Computed values

Calculations on the reaction O-H* + Hf(NMe2)4 → O-Hf(NMe2)3* + HNMe2 (Hf(NMe2)4 = tetrakis(dimethylamido)hafnium) at a full inhibitor layer of bis(dimethylamino)dimethylsilane (bound by SiMe2(NMe2)2 + H* → SiC4H12N* + C2H7N; 0.7 per nm²) on SiOCH, modeled as methylated amorphous SiO$_2$ with 2.8 Si-CH$_3$ and 1.4 OH per nm² (1.45 nm² cell, gas at 10 Pa) with transition-state theory on HSE06-D3(BJ)//r2SCAN+rVV10 (remark: not checked against measurements; one patch of a glass that a learned potential made; the slab may have a lower form; with estimated vibrations) yield an Arrhenius activation energy for product desorption into the gas phase at 250 °C of 0.55 eV and a log10 of the first-order rate constant for desorption of the gaseous product in s⁻¹ at 250 °C of 12.5.